| Crystal | Symmetry | Case | Functional | Remark | Result |
|---|---|---|---|---|---|
| Ta-Ag-Au compound Ta8AgAu3 | P1 | - | rMS-RPBEl | - | density of states within about 0.4 eV of the Fermi level 0.787 states/eV per atom |
| Hf-Ga-Al-Tl compound HfGaAlTl | F222 | - | DFT-r2SCAN | - | density of states within about 0.4 eV of the Fermi level 0.262 states/eV per atom; energy of mixing from HfGaAl2 and HfGaTl2 in the I4/mmm structure 23.04 meV/atom |
| Mo2VSnS8 | P3m1 | - | r2SCAN+rVV10 | - | density of states within about 0.4 eV of the Fermi level 0.137 states/eV per atom; spin polarisation near the Fermi level -7.74 %; largest spin moment on one atom 1.072 μB |
| Cu2AgSbSe4 | I-42m | - | r2SCAN+rVV10 | - | density of states within about 0.4 eV of the Fermi level 0.234 states/eV per atom |
| IrGe4 | P3121 | Sn substituting for Ir, 1 in 6 | r2SCAN+SOC | - | density of states within about 0.4 eV of the Fermi level 0.281 states/eV per atom |
| Cr-Fe-Pd-Pt compound CrFePd5Pt | Amm2 | - | MS-PBEl | - | density of states within about 0.4 eV of the Fermi level 0.953 states/eV per atom; spin polarisation near the Fermi level 18.00 %; largest spin moment on one atom 3.500 μB |
| V-Rh-Pt compound V5RhPt4 | P4/mmm | Zn on the Pt site (site 1 of 2), 25% Zn | optB88-vdW | - | density of states within about 0.4 eV of the Fermi level 0.906 states/eV per atom |
| Y2TeSe | R3m | neutral Y vacancy (site 2 of 2), 28-atom cell | DFT-PBEsol | - | density of states within about 0.4 eV of the Fermi level 0.353 states/eV per atom |
| L12 TaCo3 | Pm-3m | Cu substituting for Ta, 1 in 8 | DFT-PBEsol | - | density of states within about 0.4 eV of the Fermi level 1.152 states/eV per atom; spin polarisation near the Fermi level -35.64 %; net spin moment of the cell 15.45 μB; largest spin moment on one atom 0.911 μB |
| titanium aluminum germanide Ti16Al15Ge | I4/mmm | - | SOGGA | - | density of states within about 0.4 eV of the Fermi level 0.876 states/eV per atom |
| CdI2-type PdTe2 | - | Ru on the Pd site, 1 in 9 | DFT-PBEsol | - | density of states within about 0.4 eV of the Fermi level 0.430 states/eV per atom |
| TaTi3Ge2Si6 | C222 | - | DFT-HSE06 | - | density of states within about 0.4 eV of the Fermi level 0.211 states/eV per atom |
| Ga2Sc4CN | P-3m1 | neutral Ga-on-Sc antisite (next to 3 N), 32-atom cell | DFT-HSE06 | - | density of states within about 0.4 eV of the Fermi level 0.269 states/eV per atom |
| Y5BSe4 | I4/m | - | DFT-PBEsol | - | density of states within about 0.4 eV of the Fermi level 0.328 states/eV per atom |
| Ta3CN2 | P-6m2 | - | DFT-HSE06 | - | density of states within about 0.4 eV of the Fermi level 0.290 states/eV per atom |
| Ag-Zn-Ga compound AgZn7Ga4 | P-3m1 | Mg on the Ag site, 1 in 4 | optB88-vdW | - | density of states within about 0.4 eV of the Fermi level 0.271 states/eV per atom |
| Ni2CuIn2 | P-3m1 | - | DFT-r2SCAN | - | density of states within about 0.4 eV of the Fermi level 0.572 states/eV per atom |
| Ru-Co-Ag compound Ru3Co4Ag | P1 | - | DFT-HSE06 | - | density of states within about 0.4 eV of the Fermi level 0.483 states/eV per atom; spin polarisation near the Fermi level -19.11 %; largest spin moment on one atom 2.166 μB |
| La-Pd-Ni compound La4PdNi | P4/mcc | - | DFT-r2SCAN | - | density of states within about 0.4 eV of the Fermi level 1.073 states/eV per atom |
| cobalt platinum silicide CoPtSi | F-43m | neutral vacant Co site, 24-atom cell | DFT-PBEsol | - | density of states within about 0.4 eV of the Fermi level 0.610 states/eV per atom |
| strontium manganese nickel germanide Sr2MnNi3Ge4 | C222 | Ag on the Ni site (5-fold site), 1 in 9 | DFT-PBEsol | doubtful: it relaxed to a cell whose proportions differ from the given one's by over 8% | density of states within about 0.4 eV of the Fermi level 0.607 states/eV per atom; spin polarisation near the Fermi level 0.42 %; net spin moment of the cell 7.419 μB; largest spin moment on one atom 2.836 μB |
| Y2Ge2Bi | P4/mbm | Sn substituting for Bi, 1 in 6 | DFT-PBEsol | - | density of states within about 0.4 eV of the Fermi level 0.542 states/eV per atom |
| Ti-Sn compound Ti17Sn | Cmme | far pair | DFT (LDA) | - | density of states within about 0.4 eV of the Fermi level 1.188 states/eV per atom |
| WNbS3Se | - | Bi on the Se site in a sheet, 1 in 6 | r2SCAN-L | - | density of states within about 0.4 eV of the Fermi level 0.431 states/eV per atom |